Calculated properties

| Crystal | System | Method | Remark | Result |
|---|---|---|---|---|
| Si(001)/SiO₂ interface, model 3 | Si dangling bond (backed by three Si, a model of the Pb1 centre) near the interface, 1.0 Å into the Si from interface 1, total charge 0, reaction: Si-H → bare Si + H in a nearby bond | r2SCAN + harmonic transition-state theory | one path at one site in one model; only H's modes are counted; no tunnelling; the same calculation in HSE06 missed its lab check | forward kinetic isotope effect, kH/kD, at 125 °C 2.0; forward kinetic isotope effect, kH/kD, at 400 °C 1.7; hydrogen/deuterium rate ratio of the back reaction at 125 °C 1.7; hydrogen/deuterium rate ratio of the back reaction at 400 °C 1.6 |
| second transition state in the aqueous cleavage of the Si-H bond of SiH(GeH3)2-H (a cluster model of SiGe) by HF | 3 further explicit waters, etchant at 1 mol/L, associative path; at this point: Si-H breaks and H transfer | B3LYP-D4/C-PCM | - | interatomic distance r(Si-H) for the bond to the departing group 1.779 Å; magnitude of the imaginary wavenumber 964 1/cm |
| isolated neutral He–Rb atom pair | lowest-energy state found, with respect to the isolated atoms | scalar-relativistic ωB97M-V | not checked against measurements | pair potential V(r) at r = 0.07 Å 8898.9 eV; pair potential V(r) at r = 0.1 Å 5216.6 eV; pair potential V(r) at r = 0.125 Å 3629.9 eV; pair potential V(r) at r = 0.15 Å 2635.7 eV; pair potential V(r) at r = 0.2 Å 1517.4 eV; pair potential V(r) at r = 0.25 Å 961.1 eV |
| gas-phase reaction ZrI(NMe2)3 → ZrI(NMe2)2 + NMe2 | - | ωB97M-V//PBE0-D3(BJ) | not checked against measurements | BDE at 298 K 382.1 kJ/mol; ΔrG (298 K, 1 bar) 322 kJ/mol; ΔrG (500 K, 1 bar) 280 kJ/mol; ΔrG (700 K, 1 bar) 239 kJ/mol |